First-principles data

Formula  System  Theory  Remark  Result
β-Si3N4(0001) surface with 6.0 OH groups and 6.0 NH groups per nm²  etch step (*N)2SiF2 + HF(g) + NH3(g) → (*N)SiF3 + *NH + NH3(g) (HF breaking the Si-N back bond, with NH3 as the proton's relay; once the site has reacted with 1 HF; the site also has a dative bond to *NH2), 1.50 nm² cell  transition-state theory on r²SCAN+rVV10  this method missed its lab check on barriers; a higher saddle may lie on the way; a lower path may exist; a proton is already shared or passed in the adsorbed state; the saddle covers only a later part of the step; the surface is metastable, as it has a lower form  log10 of the elementary-step rate constant in s⁻¹ from the adsorbed state at T = 25 °C -16.9
α-quartz SiO2 (10-10) slab, vicinal silanol coverage 7.6 nm⁻²  etch step (*O)SiF3 + HF(g) + NH3(g) → *OH + NH3(g) + SiF4(g) (HF breaking the last Si-O back bond, with NH3 as the proton's relay; once the site has reacted with 2 HF), 1.31 nm² cell  transition-state theory on HSE06-D3(BJ)//r²SCAN+rVV10 with a ωB97M-V cluster correction  r2SCAN+rVV10 missed its lab check on barriers; a higher saddle may lie on the way; a proton is already shared or passed in the adsorbed state; the products lie above the transition state  log10 of the elementary-step rate constant in s⁻¹ from the adsorbed state at T = 25 °C -10.6; log10 of the elementary-step rate constant in s⁻¹ from the adsorbed state at T = 250 °C -0.6; log10 of the elementary-step rate constant in s⁻¹ from the adsorbed state at T = 600 °C 4.8
clean a-Al2O3  ligand transfer O* + COCl2 → O-COCl* + Cl*, which hands Cl to a top Al atom (originally bonded to 3 O), 1.11 nm² cell  transition-state theory on rev-vdW-DF2//r²SCAN+rVV10  not checked against measurements; a higher saddle may lie on the way; one patch of a glass that a learned potential made; the ligand ends on another atom; the saddle covers only a later part of the step  log10 k_ads→TS (s⁻¹) at 150 °C, adsorbed state as reactant 6.5; log10 k_ads→TS (s⁻¹) at 250 °C, adsorbed state as reactant 7.7; log10 k_ads→TS (s⁻¹) at 350 °C, adsorbed state as reactant 8.6
Si(100)-(2×1), with one H on each dimer atom  reaction Si-H* + WCl5 → Si-WCl4* + HCl (ligand exchange on a hydrogen-ended surface), 1.18 nm² cell  transition-state theory on HSE06-D3(BJ)//r²SCAN+rVV10  not checked against measurements  log10 surface reaction rate constant (s⁻¹, from the adsorbed state, 400 °C) 6.0
(2×1)-reconstructed Ge(100) surface with each dimer atom capped by a single H  etch step (*Ge)2(*GeH)Ge(OCH3) + HCl(g) → (*Ge)2GeCl(OCH3) + *GeH2 (HCl breaking the Ge-Ge dimer bond), 1.28 nm² cell  transition-state theory on HSE06-D3(BJ)//r²SCAN+rVV10 with a ωB97M-V cluster correction  r2SCAN+rVV10 missed its lab check on barriers; a proton is already shared or passed in the adsorbed state  log10 of the elementary-step rate constant in s⁻¹ from the adsorbed state at T = 25 °C -15.2; log10 of the elementary-step rate constant in s⁻¹ from the adsorbed state at T = 250 °C -2.9; log10 of the elementary-step rate constant in s⁻¹ from the adsorbed state at T = 600 °C 3.7
Si0.5Ge0.5(100)-(2×1), with one H on each dimer atom  etch step (*Ge)(*Si)Ge(OH)2 + H2O(g) + H2O(g) → (*Ge)Ge(OH)3 + *SiH + H2O(g) (H2O breaking the Ge-Si back bond, with a second H2O as the proton's relay; once the site has reacted with 1 H2O), at the Ge that starts bonded to O at 1.79, O at 1.80, Si at 2.40 and Ge at 2.44 Å, whose 2.40 Å bond breaks, 1.22 nm² cell  transition-state theory on HSE06-D3(BJ)//r²SCAN+rVV10 with a ωB97M-V cluster correction  r2SCAN+rVV10 missed its lab check on barriers; a lower path may exist; one random arrangement of the alloy  log10 of the elementary-step rate constant in s⁻¹ from the adsorbed state at T = 25 °C -27.1; log10 of the elementary-step rate constant in s⁻¹ from the adsorbed state at T = 250 °C -10.6; log10 of the elementary-step rate constant in s⁻¹ from the adsorbed state at T = 600 °C -1.9